{"compound": "Gd4N2S3", "space_group": "C2/m", "method": "r2SCAN shifted to the HSE06 gap", "computed onset above band gap [eV]": 0.87, "onset of direct absorption at 10 per μm [eV]": 3.53, "direct absorption at 589 nm [per μm]": 0.00, "efficiency of an ideal solar cell 0.5 μm thick by direct absorption [%]": 5.8}
{"compound": "Dy5Ni2Sb", "space_group": "#140", "method": "r2SCAN", "colour CIELAB (L*)": 77, "colour CIELAB (a*)": 0.00, "colour CIELAB (b*)": 7, "colour CIELAB (C*)": 7}
{"compound": "Pd2IrS2", "space_group": "Ibam", "method": "HSE06", "computed band gap [eV]": 0.00}
{"compound": "RbTl3I4", "space_group": "#65", "method": "r2SCAN+rVV10", "nearest neighbours (Tl–I) [Å]": 3.47, "nearest neighbours (Rb–I) [Å]": 3.57}
{"compound": "La3Ga8Al3", "space_group": "#71", "method": "r2SCAN", "volume [Å³ per atom]": 20.3}
{"compound": "CsRb2Ge2Br7", "space_group": "#12", "method": "r2SCAN+rVV10", "electron mass (along a) [m_e]": 0.17, "electron mass (along b) [m_e]": 0.19, "electron mass (normal to the ab plane) [m_e]": 9.2}
{"compound": "C13H15ClO7", "space_group": "P1", "method": "r2SCAN+rVV10", "electrons per atom (filled shells, C 2p)": 2.5, "band centre from the valence band top (filled shells, C 2p) [eV]": -6.16, "electrons per atom (filled shells, H 1s)": 0.6, "band centre from the valence band top (filled shells, H 1s) [eV]": -6.80, "electrons per atom (filled shells, O 2p)": 4.5, "band centre from the valence band top (filled shells, O 2p) [eV]": -5.37}
{"compound": "Rb2YScTe4", "space_group": "#10", "method": "r2SCAN+rVV10", "hole mass (along a) [m_e]": 0.35, "hole mass (along b) [m_e]": 0.35, "hole mass (normal to the ab plane) [m_e]": 2.7}
{"compound": "Mg2Ir2Sn", "space_group": "#15", "method": "r2SCAN", "mean Bader charge (Mg) [e]": 1.61, "mean Bader charge (Ir) [e]": -1.77, "mean Bader charge (Sn) [e]": 0.32}
{"compound": "MnAs4S7", "space_group": "#12", "method": "r2SCAN+rVV10", "formation energy [eV per atom]": -0.26}
{"compound": "Cs2RaZn3F12", "space_group": "#166", "method": "r2SCAN", "sizes of spin moments (with spin-orbit coupling, Zn) [μB]": 0.22, "net spin moment (with spin-orbit coupling) [μB per formula unit]": 1.99}
{"compound": "Y6AgAl", "space_group": "#139", "method": "r2SCAN", "net magnetic moment [μB per atom]": 0.00}
{"compound": "Tc2O2F3", "space_group": "C2/c", "method": "r2SCAN", "hole mass (along c) [m_e]": 1.4, "hole mass (along b) [m_e]": 2.9, "hole mass (normal to the bc plane) [m_e]": 48}
{"compound": "Ni12Al3Sn", "space_group": "#123", "method": "r2SCAN", "net spin moment (with spin-orbit coupling) [μB per formula unit]": 2.82}
{"compound": "MgCd3Br8", "space_group": "#166", "method": "r2SCAN+rVV10", "hole mass (in the ab plane) [m_e]": 3.5, "hole mass (along c) [m_e]": 1.8}
{"compound": "La14AlSn", "space_group": "#123", "method": "r2SCAN", "states at Fermi level with spin-orbit coupling [per eV per atom]": 1.03}
{"compound": "CsCrV2O7", "space_group": "#13", "method": "r2SCAN+U", "other spins edge below the valence band top [eV]": 1.08, "other spins edge above the conduction band bottom [eV]": 0.00}
{"compound": "Sc2HfNi4Ge2Si2", "space_group": "#71", "method": "r2SCAN", "field gradient Vzz (Sc) [×10²¹ V/m²]": -1.37, "field gradient's asymmetry (Sc)": 0.71, "quadrupole coupling size (Sc) [MHz]": 7.31, "highest NQR line (Sc) [MHz]": 1.48, "field gradient Vzz (Hf) [×10²¹ V/m²]": -2.91, "field gradient's asymmetry (Hf)": 0.49}
{"compound": "Na4InIr3S8", "space_group": "#166", "method": "r2SCAN", "hole mass (in the ab plane) [m_e]": 1.6, "hole mass (along c) [m_e]": 2.4}
{"compound": "SrZr5N7", "space_group": "#63", "method": "r2SCAN", "mean Bader charge (Sr) [e]": 1.48, "mean Bader charge (Zr) [e]": 2.24, "mean Bader charge (N) [e]": -1.81}
{"compound": "C3HF6KO4S2", "space_group": "C2/c", "method": "r2SCAN+rVV10", "electrons per atom (filled shells, K 3p)": 6.0, "band centre from the valence band top (filled shells, K 3p) [eV]": -11.25, "electrons per atom (filled shells, H 1s)": 0.6, "band centre from the valence band top (filled shells, H 1s) [eV]": -6.09, "electrons per atom (filled shells, C 2p)": 2.2, "band centre from the valence band top (filled shells, C 2p) [eV]": -5.52}
{"compound": "Hf4Ta2Ga3C3", "space_group": "C2/c", "method": "r2SCAN", "formation energy [eV per atom]": -0.79}
{"compound": "CsPbMgCl6", "space_group": "#149", "method": "r2SCAN+rVV10 shifted to the HSE06 gap", "refractive index at 589 nm (across c)": 2.32, "refractive index at 589 nm (along c)": 1.96}
{"compound": "AgMg2AlS4", "space_group": "#121", "method": "r2SCAN", "electron density of states mass [m_e]": 0.27, "effective density of conduction states at 300 K [per cm³]": 3.4e+18, "distance to the next conduction band [eV]": 0.43, "hole mass [m_e]": 2.4, "hole density of states mass [m_e]": 5.6, "effective density of valence states at 300 K [per cm³]": 3.3e+20}